A Ga atom (bonded to 4 O; 3.71 Å from the defect) at an O vacancy holding one H (charge +1; as H on metal; the missing O was bonded to 2 In and 1 Zn; nearest metals In at 2.1 Å, Zn at 2.5 Å, In at 2.6 Å, Zn at 2.9 Å and Zn at 3.7 Å) in low-density amorphous structure of InGaZnO4 at 4.75 grams per cubic centimetre was studied in r2SCAN meta-GGA (remark: not checked against measurements; a learned potential made the glass; without the cell's charged background, about 0.2 eV higher per unit of positive charge; with the core hole its sign may differ), where its initial-state Ga 1s binding-energy shift (relative to its element's mean in the defect-free film) equals 0.56 eV and its initial-state Ga 1s binding-energy shift (relative to the same atom without the defect) equals 0.18 eV.
HF2⁻-induced Si–Si cleavage of SiH(SiH3)2-SiH3 in water (cluster model for Si) (plus 3 explicit H2O, etchant conc. 1 M, proceeding associatively) was studied in DLPNO-CCSD(T)/CBS//B3LYP-D4 plus ωB97M-V/SMD solvation (remark: this method missed its lab check), where its Gibbs energy barrier at 25 °C (largest rise from the reactants or any minimum reached first) equals 122.7 kJ/mol and its log10 of the Eyring rate per bond in s⁻¹ (25 °C, 1 mol/L of etchant) equals -8.7.